Computed values

r²SCAN+U run on FeOsO4 (space group I4_1md) finished: principal EFG component V_zz at the Os site = -6.18 ×10²¹ V/m², EFG asymmetry parameter η at the Os site = 0.36, magnitude of C_Q(Os) = 128 MHz, highest Os NQR frequency = 65.6 MHz
DFT (r2SCAN) run on Hf2MoIr (space group P4/mmm) finished: principal EFG component V_zz at the Ir site = 29.6 ×10²¹ V/m², EFG asymmetry parameter η at the Ir site = 0.00, magnitude of C_Q(Ir) = 584 MHz, highest Ir NQR frequency = 292 MHz